DFT results

O_i point defect near the interface of a-Al2O3 on a-SiO2, in a-SiO2, 5.6 Å from interface 1, nearest neighbours 1 O + 1 Si (q = +1) and 2 Si (q = -2); DFT (r2SCAN) (remark: one site in one model; not converged with the cell's size; the same calculation in HSE06 missed its lab check); ε(0/-2) − E_VBM, a-Al2O3: 2.44 eV